(111) C-type Er2O7Si2 surface, outermost layer O, subsurface ErO, from the bulk band edges; r2SCAN meta-GGA (remark: 4f levels left out); IP: 6.7 eV
(100) Ba3O7Ti2 surface (space group I4/mmm), outermost layer Ba3O7Ti2, subsurface Ba3O7Ti2, from the bulk band edges; HSE06 hybrid DFT; IP: 5.3 eV
(010) Ca2N3P surface (space group Cmce), outermost layer Ca, subsurface N, from the bulk band edges; HSE06 hybrid DFT; IP: 2.8 eV
(010) C12H8Ag2FeN8 surface (space group C2/c), outermost layer half a layer of H, subsurface 2 C, 2 N, half a layer of H and 2 C, from the bulk band edges; HSE06 hybrid DFT; IP: 5.8 eV
(011) AgBaLaTe3 surface (space group Cmcm), outermost layer Ag, subsurface Te, from the bulk band edges; r2SCAN+rVV10; IP: 5.4 eV
(001) HfNi4Sb4Ti2 surface (space group I-42m), outermost layer HfSb2, subsurface 2 Ni, from the bulk band edges; HSE06 hybrid DFT; IP: 4.9 eV
bixbyite In2O3 (space group Ia-3), (110) surface, ending in In over 3 O, from the bulk band edges; HSE06 hybrid DFT; IP: 7.0 eV; vs measured: In2O3 (Ia-3): ionisation energy = 8.15 eV
(100) O14RhSi2Sr8 surface (space group C2), outermost layer O, subsurface O and Sr, from the bulk band edges; r2SCAN meta-GGA; IP: 4.0 eV
(010) monoclinic Ga2S3 surface, outermost layer Ga, subsurface GaS3, from the bulk band edges; r2SCAN meta-GGA; IP: 6.2 eV
(001) alpha'-O4SiSr2 surface (space group Pnma), outermost layer Sr, subsurface 2 O, from the bulk band edges; r2SCAN meta-GGA; IP: 4.5 eV
(100) IrO5Sr2 surface (space group Pnma), outermost layer SrO2 (out of SrIrO2), subsurface O, Ir (out of SrIrO2) and O, from the bulk band edges; HSE06 hybrid DFT; IP: 6.2 eV
Ba(AsF6)2 (space group P1), (001) surface, ending in F over F, F and As, from the bulk band edges; HSE06 hybrid DFT; IP: 12.4 eV
(10-10) FeS14Si2Y6 surface (space group P3), outermost layer half a layer of Fe, subsurface S, S, Y and S, from the bulk band edges; HSE06 hybrid DFT; IP: 5.8 eV
anapaite (Ca2Fe(PO4)2·4H2O), (100)-oriented surface, outermost layer O, subsurface H, from the bulk band edges; HSE06 hybrid DFT; IP: 5.6 eV
(10-10) OZn surface (space group P63mc), outermost layer OZn, subsurface Zn2O2, from the bulk band edges; HSE06 hybrid DFT; IP: 6.9 eV; vs measured: OZn (zincite, P63mc): ionisation energy = 7.8 eV (film, nanostructure, nanocrystalline coating, surface not cleaned in vacuum, XPS valence band edge)
(001) δ-O3SiSr surface, outermost layer 2 O, subsurface O, from the bulk band edges; r2SCAN meta-GGA; IP: 6.0 eV